* Na4LiI5 [R-3m], neutral I vacancy (site 2 of 3), 30-atom cell, from the pure elements: MACE-MPA-0 (machine-learned potential) formation energy E_f 2.7 eV
* Al₆AgNiTi₄ [Imm2], neutral nickel on the aluminum site (site 4 of 6), 24-atom cell: HSE06 electronic DOS in a window of about ±0.4 eV centered on the Fermi energy 0.522 states/eV per atom
* Ba2RuO2Se2 [C2/m], (010) surface, 10.0 Å film: r²SCAN E_surf 0.7 J/m²
* Sn₂In₂₂Pd₃Y₆ [P2], far pair: r²SCAN+SOC electronic DOS in a window of about ±0.4 eV centered on the Fermi energy 0.376 states/eV per atom